ZrWO5 in Pmm2 by DFT (LDA) => calculated minimum direct band gap 1.787 eV
CrSO4 in Pnma by PBE+U => lattice parameter a 8.646 Å, unit-cell parameter b 7.107 Å, lattice parameter c 5.068 Å